Simulation summary

formula & space group & case & method & result \\
\hline
PtPd$_{9}$Bi$_{2}$ & P4/mmm & neutral Pd vacancy (site 3 of 4), supercell size: 24 atoms, reference: pure elements & r2SCAN & ΔE$_{f}$ 0.60 eV \\
Ni$_{2}$TlSe$_{2}$ & I4/mmm & (1 0 1) surface plane, film 3.7 angstroms in thickness & LDA & workfunction 4.51 eV \\